{"formula": "Zr2Fe3Co", "sg": "P63/mmc", "xc": "MACE-MPA-0 (machine-learned potential)", "bulk modulus [GPa]": 147}
{"formula": "In4GaAsSb4", "sg": "Imm2", "case": "biaxial ε_∥ = +0.8%, (001) plane", "xc": "SOGGA", "calculated band gap [eV]": 0.00}
{"formula": "intermetallic IrCo8", "sg": "I4/mmm", "case": "P = 12 GPa", "xc": "PBEsol", "calculated band gap [eV]": 0.00}
{"formula": "Na2H11PO8", "sg": "Pmn21", "xc": "r2SCAN+D3(BJ)-ATM", "calculated band gap [eV]": 6.01}